Calculated properties

[RPBE//rev-vdW-DF2] dissociation of adsorbed AlHCl₂ into AlHCl* and Cl* on Al-terminated Ni₂Al₃(101̄1): activation energy from the adsorbed reactant = 0.31 eV, transition-state level on the energy profile, with the gas-phase reactant as zero = -1.39 eV
[rev-vdW-DF2] cyclo[CH₂CH₂CH₂CH₂CH₂CH]* → cyclo[CH₂CH₂CH₂CH₂CHCH]* + H* on Ir(100) (remark: this method missed its lab check): activation energy from the adsorbed reactant = 0.34 eV
[RPBE//rev-vdW-DF2] decomposition of surface-bound Rh(CH₂CHCH₂)₃ to surface-bound Rh(CH₂CHCH₂)₂(CH₂CHCH) and H on Rh(111) with 1.9 coadsorbed CH₂CHCH₂ per nm², 1.57 nm² surface supercell (remark: the barrier may be far too high, as the path may not begin at the reactant's lowest pose; the reactant is unbound in this method, so this means little): activation energy from the adsorbed reactant = 0.40 eV
[rev-vdW-DF2] decomposition of CH₃CCH₂* into CH₃CCH* and H* over Ni/Si-terminated NiSi(010) (lattice constants ordered b < a < c) (remark: this method missed its lab check): activation energy from the adsorbed reactant = 0.64 eV
[rev-vdW-DF2] the reaction AlBrI* → AlI* + Br* on Al-terminated D023-ZrAl3(110) (remark: this method missed its lab check): activation energy from the adsorbed reactant = 0.27 eV
[optB88-vdW//rev-vdW-DF2] RuHCl₃* → RuCl₃* + H* on Al/Ru-terminated RuAl(110) (remark: the same calculation in rev-vdW-DF2 missed its lab check): activation energy from the adsorbed reactant = 0.46 eV
[optB88-vdW//rev-vdW-DF2] HCOOH(a) → CHOH(a) + O(a) on the Pt(111) facet (remark: the same calculation in rev-vdW-DF2 missed its lab check): activation energy from the adsorbed reactant = 1.52 eV, transition-state level on the energy profile, with the gas-phase reactant as zero = 0.87 eV
[rev-vdW-DF2] reaction Hf(CH3O)(MeCp)2(NH)* → Hf(CH3O)(MeCp)2N* + H* on Hf/N-terminated HfN(100) (remark: this method missed its lab check): activation energy from the adsorbed reactant = 1.44 eV
[RPBE//rev-vdW-DF2] reaction Mo(N(CH3)2)* → Mo(CH3NCH2)* + H* on Mo/Si-terminated tetragonal MoSi2(110) (remark: the barrier may be too low, as DFT didn't follow the whole path; the top lies below the separated reactants or products): activation energy from the adsorbed reactant = 0.70 eV
[rev-vdW-DF2] the reaction Ru(cymene)(chd)* → Ru(cyclo[C(C(CH3)2)CHCHC(CH3)CHCH])(chd)* + H* on Ru(0001) precovered with 5.0 O per nm², 1.59 nm² cell, chd: 1,3-cyclohexadiene, cymene: p-cymene (remark: this method missed its lab check on clean surfaces' barriers): activation energy from the adsorbed reactant = 0.49 eV, change in transition-state energy from the clean surface, with both energies relative to the gas = 0.59 eV
[r²SCAN+rVV10//rev-vdW-DF2] reaction Co(acac)3* → Co(CH3C(O)CHC(CH2)O)(acac)2* + H* on Si-terminated CoSi2(111) precovered with 6.1 Co per nm², 1.49 nm² cell, acac: acetylacetonate (remark: the same calculation in rev-vdW-DF2 missed its lab check on clean surfaces' barriers; may include the slab's own magnetism; the barrier may be too high, as the path starts above the reactants' lowest state): activation energy from the adsorbed reactant = 0.57 eV
[r²SCAN+rVV10//rev-vdW-DF2] decomposition of surface-bound MoCl₄ to surface-bound MoCl₃ and Cl on Mo(110) with 7.1 coadsorbed NH per nm², 1.12 nm² surface supercell (remark: the same calculation in rev-vdW-DF2 missed its lab check on clean surfaces' barriers; the layer rearranges into a higher form than its reference, and a lower one may exist; it may split as it lands; the layer has a lower arrangement that the search missed; the search may have missed a lower arrangement of the layer): activation energy from the adsorbed reactant = 0.36 eV